Calculated properties

With a collision-limit estimate on PBE0-D3(BJ), we obtain for the gas-phase reaction Mo(iBu)F5 → MoF5 + iBu (remark: not checked against measurements) a log10 of the upper-bound first-order rate constant (s⁻¹) in the high-pressure limit at 200 °C of 9.6, a log10 of the upper-bound first-order rate constant (s⁻¹) in the high-pressure limit at 300 °C of 11.6 and a log10 of the upper-bound first-order rate constant (s⁻¹) in the high-pressure limit at 400 °C of 13.0. With HSE06 on r²SCAN geometries, we obtain for an O atom (bonded to 1 Ga and 3 Zn at 1.82 to 2.13 Å) in a-In–Ga–Zn–O with cation ratio In:Ga:Zn = 1:1:4 (defect-free, quenched sample 3) (remark: such values missed their lab check; a learned potential made the glass; the sign means little, as η is near 1) an electric quadrupole coupling constant C_Q of the O-17 nucleus of 2.82 MHz. With ωB97M-V/SMD//B3LYP-D4, we obtain for the reaction in water of the HF₂⁻ anion with the silicon nitride model compound Si(NH₂)₂(OH)-NH₂ to break the Si–N bond (3 further explicit waters, etchant at 1 mol/L, an alternative to the lowest path found, associative path) (remark: this method missed its lab check; ωB97M-V's Si-N barriers are far below those from measured etch rates) an activation free energy at 25 °C (largest rise from the reactants or any earlier minimum) of 35.4 kJ mol⁻¹. With rev-vdW-DF2, we obtain for NH₂* on O-precovered Ir(111), 7.8 O nm⁻² (1.03 nm² cell) (remark: this method missed its lab check on clean surfaces) a reaction energy of formation from gaseous NH₃ and gaseous H₂ of 0.36 eV and a ΔΔE_ads vs. clean surface (positive = weaker binding) of 0.86 eV. With ωB97M-V with measured sublimation enthalpies and rev-vdW-DF2's formation energy of the solid, we obtain for the reaction Mo((CH3)3CN)2(N(CH3)2)2(g) + 2/3 Si3H8(g) → MoSi2(s) + 2 CH3C(CH2)CH3(g) + 2 CH3NCH2(g) + 14/3 H2(g) + N2(g) (remark: this method missed its lab check) a ΔH_rxn(298 K) of -0.26 eV. Calculations on F replacing one S atom in an isolated Janus WSSe monolayer of 2H type with dielectric-dependent range-separated hybrid r²SCAN (remark: such values missed their lab check) yield an ε(0/+) − Ev of 1.41 eV, a donor ionization energy (0/+) of 1.35 eV, a vacuum-referenced (+1/0) charge transition level of -4.70 eV, an acceptor ionization energy (-/0) of 2.48 eV, an Ec − ε(-/0) of 0.28 eV and a vacuum-referenced (0/-1) charge transition level of -3.63 eV. Calculations on the (314̄0)-plane 180° domain wall of wz-ZnSe (an IDB* with a kink every 3½ cells, whose step moves those kinks) with HSE06 on r²SCAN+rVV10 geometries (remark: not checked against measurements; small changes of the gap are unreliable) yield a theoretical energy gap (of a single domain, on the supercell's k-mesh) of 2.4 eV, a theoretical energy gap (with the walls, on the supercell's k-mesh) of 2.4 eV, a VBM shift relative to a single domain of -0.01 eV and a conduction band edge relative to a single domain's of 0.03 eV. Calculations on the gas-phase reaction MoCl5(py) → MoCl5 + pyridine (py: pyridine) with a collision-limit estimate on r²SCAN-D4//PBE0-D3(BJ) (remark: not checked against measurements) yield a log10 of the upper-bound first-order rate constant (s⁻¹) in the high-pressure limit at 200 °C of 7.1, a log10 of the upper-bound first-order rate constant (s⁻¹) in the high-pressure limit at 300 °C of 9.1 and a log10 of the upper-bound first-order rate constant (s⁻¹) in the high-pressure limit at 400 °C of 10.5. With ωB97M-V/C-PCM//B3LYP-D4, we obtain for the aqueous-phase hydrolysis of the Si-O linkage by water in the SiF₃-OSi(OSiH₃)₃ cluster representing SiO₂ (3 further explicit waters, in pure water, associative path) (remark: this method missed its lab check) a relative Gibbs energy of intermediate 3 (adduct, 25 °C, separated reactants = 0) of 26.1 kJ mol⁻¹, a fourth transition-state free energy with respect to infinitely separated reactants (silicon–oxygen bond cleavage, 25 °C) of 35.0 kJ mol⁻¹ and a G(product complex) − G(separated reactants) at 25 °C of 42.8 kJ mol⁻¹. With DFT-LDA, we obtain for a B1-SrO/B1-BaO (001) superlattice (2 and 2 cation planes in turn, stress-free, space group P4/nmm, pseudocubic axes a ≤ b, single domain at 0 K and fixed strain) (remark: not checked against measurements) an out-of-plane dielectric constant between fields of ±1 MV/cm of 32.2, a field-induced out-of-plane polarization at 1 MV/cm of 2.77 μC/cm² and a dielectric energy density under a field of 1 MV/cm applied normal to the layers of 1.39 J/cm³. With r²SCAN, we obtain for a Ga atom (bonded to 5 O; 3.54 Å from the defect) at interstitial H (charge -1; as H on metal; nearest metals Zn at 1.6 Å, Ga at 1.8 Å, Zn at 2.8 Å, Zn at 2.9 Å and Ga at 2.9 Å) in a-In–Ga–Zn–O with cation ratio In:Ga:Zn = 1:3:2 (remark: not checked against measurements; a learned potential made the glass; usually not the lowest form at this charge; without the cell's charged background, about 0.2 eV higher per unit of positive charge; with the core hole its sign may differ) a Ga 1s BE shift (initial state only) vs. mean Ga BE of the defect-free film of -0.38 eV and a defect-induced initial-state shift in the Ga 1s binding energy of the same atom of -0.31 eV. Calculations on a C atom (bonded to H, 2 C and Hf; one of 5 alike) of intact adsorbed HfCp(NMe2)3 on bare Mo(110) (coverage 0.89 per nm²) with r²SCAN on r²SCAN+rVV10 geometries yield a ground-state QTAIM charge of C of -0.17 e and a difference between the highest and lowest initial-state C 1s shifts of like atoms of 0.12 eV. With r²SCAN+rVV10, we obtain for chromium interstitial embedded in the layer of an unsupported 2H-MoTe₂ monolayer (remark: not checked against measurements) a formation energy of the neutral defect relative to bulk bcc Cr of 1.58 eV. Calculations on a free-standing [0001] NW (diameter 0.46 nm) of osmium (P6₃/mmc) (5 atoms per repeat) with RPBE on rescaled r²SCAN geometries (remark: not checked against measurements; the relaxation wasn't fully converged) yield an excess energy with respect to bulk at 0 K of 2.662 eV per atom and an effective surface energy γ_eff at 0 K (excess energy per nominal area) of 3.40 J/m². With r²SCAN+rVV10, we obtain for the reaction Cl(g) → Cl(surface) on Pd(110) surface carrying 1.2 adsorbed chlorine atoms per nm², with no termination before adsorption (0.86 nm² cell) (remark: this method missed its lab check; its electronic state is in doubt; r2SCAN+rVV10's magnetism here may be an artefact) a mean reaction energy between zero coverage and this coverage of -3.52 eV. With a collision-limit estimate on ωB97M(2)//PBE0-D3(BJ), we obtain for the gas-phase reaction V(NH2)4 → V(NH2)3 + NH2 (remark: not checked against measurements) a log10 of the upper-bound first-order rate constant (s⁻¹) in the high-pressure limit at 200 °C of -17.4, a log10 of the upper-bound first-order rate constant (s⁻¹) in the high-pressure limit at 300 °C of -11.0 and a log10 of the upper-bound first-order rate constant (s⁻¹) in the high-pressure limit at 400 °C of -6.5. Calculations on a surface Zn atom (bonded to 3 O, and to O of the adsorbate; 1.6 Å below the adsorbate-free surface's top heavy atom) beside intact adsorbed MeOH on bare amorphous InGaZnO4 (coverage 0.86 per nm²) with r²SCAN on r²SCAN+rVV10 geometries (remark: one small patch, and a learned potential made the glass) yield a ground-state QTAIM charge of Zn of 1.31 e and a Bader charge of Zn with the core hole (hole charge included) of 1.91 e. Calculations on an N vacancy near the interface of Si3N4 on the polar faces of GaN (3.3 Å into the GaN from interface 2, the N face, (000-1), of GaN against Si3N4, at a site bonded to 4 Ga) with TASK (remark: one site in one model; the same calculation in HSE06 missed its lab check) yield a defect transition level (+3/+1) above EV of GaN of 0.13 eV, a defect transition level (+1/0) above EV of GaN of 2.47 eV and a defect transition level (0/-1) above EV of GaN of 2.53 eV. With r²SCAN, we obtain for Au self-diffusion along the Σ7 (321)[-111] symmetric tilt grain boundary in fcc Au (remark: this method missed its lab check) a formation energy of an Au vacancy, E_f^vac of 0.33 eV and a gold self-interstitial formation energy of 0.66 eV. Calculations on one H2O molecule on free-standing monolayer 1H-MoS2 with one S vacancy in the upper face (in its physisorption well on the upper side) with r²SCAN+rVV10 yield a maximum displacement magnitude u_max among sheet atoms of 0.01 angstrom and a net magnetic moment of 0.00 Bohr magnetons. With HSE, we obtain for a molecule of N₂ occupying an interstice in an amorphous oxide of Ga and Zn in the atomic ratio 1:5 (at a site beside a void where it rests at charge 0 as an N2 molecule, with N bonded to Zn at 2.44 Å, and N bonded to no metal, Fermi level at the conduction band minimum, against N2 gas) (remark: a learned potential made the glass; not checked against measurements; without dispersion; one site in one model) an E^f (q = 0) of 1.12 eV. Calculations on an O vacancy holding two H in amorphous In-Zn oxide (In:Zn = 1:5) (Fermi level at the conduction band minimum, against ½O2 and ½H2) with HISS (remark: a learned potential made the glass; not checked against measurements) yield a standard deviation of the formation energy over sites, charge state +2 of 0.48 eV and a standard deviation of the formation energy over sites, charge state 0 of 0.36 eV. Calculations on aqueous [ScF6]³⁻ (octahedral, singlet) with ωB97M-V/SMD//B3LYP-D4 with no outer waters yield a scandium–fluorine Wiberg bond order (WBO) of 0.47. With CCSD(T)//ωB97X-D3(BJ), we obtain for the unimolecular decomposition of PtBr₃(g) to PtBr₂(g) and Br(g) (remark: not checked against measurements) a bond cleavage energy at 0 K of 1.52 eV. With ωB97M-V//ωB97X-D3(BJ), we obtain for the gas-phase dissociative electron attachment e⁻ + AlHFCl → AlFCl⁻ + H (remark: not checked against measurements) a 0 K thermochemical threshold energy of 1.37 eV. With r²SCAN-D4//ωB97X-D3(BJ), we obtain for the gas-phase ion-pair formation e⁻ + acnac → CH3C(O)CHC(CH3)N⁺ (rearranged) + CH3⁻ + e⁻ (parent molecule: the neutral radical of the 4-methylamino-3-penten-2-onato ligand) (remark: not checked against measurements) a 0 K thermochemical threshold energy of 8.70 eV. Calculations on gaseous MoO2Cl(NHMe2) (name: chloro(dimethylamine)dioxomolybdenum) with ωB97M-V//ωB97X-D3(BJ) (remark: not checked against measurements) yield a first adiabatic ionization energy of 7.31 eV. Calculations on a single oxygen vacancy with 2 extra F near the amorphous SiO₂/amorphous InGaZnO₄ heterointerface (model 2) (1.7 Å into the amorphous SiO2 from interface 1) with HSE (remark: one site in one model; includes a wider rearrangement of the stack; not checked against measurements) yield a passivation reaction energy referenced to F₂ molecules, with the Fermi level at mid-gap of amorphous InGaZnO₄ (negative = exothermic) of -8.15 eV and a passivation energy, 2 HF in and H₂ out, exothermic < 0, Fermi level at amorphous InGaZnO₄ mid-gap of -2.34 eV. Calculations on the electron-induced heterolytic cleavage AsFCl₂ → AsFCl⁺ + Cl⁻ in the gas phase with r²SCAN-D4//ωB97X-D3(BJ) (remark: not checked against measurements) yield a 0 K thermochemical threshold energy of 8.64 eV. With detailed balance with unit sticking on r²SCAN+rVV10//rev-vdW-DF2, we obtain for Al(N(CH3)2)2Cl adsorbed on Al-terminated Al3Ti(110) (remark: the same calculation in rev-vdW-DF2 missed its lab check on binding energies) a log10 of the desorption rate constant in s⁻¹ at 200 °C of -11.3, a log10 of the desorption rate constant in s⁻¹ at 300 °C of -5.9 and a log10 of the desorption rate constant in s⁻¹ at 400 °C of -2.1. Calculations on the aqueous conversion of [NbF4(OH)(H2O)] (distorted octahedral, singlet) to [NbF4(OH)(H2O)2] (pentagonal bipyramidal, singlet) (balanced by liquid water) with LC-ωPBE-D3(BJ)/SMD//B3LYP-D4 with no outer waters (remark: not checked against measurements) yield a ΔG° at 25 °C of 30.8 kJ mol⁻¹. Calculations on the band of the antisymmetric Si-Cl stretch of Cl bonded to Si (mixed with the skeletal bend at Si bonded to three Cl and O; the lower in wavenumber of 2 such; one mode per cell) at the reacting site after the step O-H* + SiCl4 → O-SiCl3* + HCl on SiO₂ (amorphous, surface OH: 4.1 nm⁻²) (1.5 nm² cell) with rev-vdW-DF2 (remark: not checked against measurements; one small patch, and a learned potential made the glass; the product may have lower forms) yield an infrared intensity per cell for polarization perpendicular to the surface of 57 km/mol.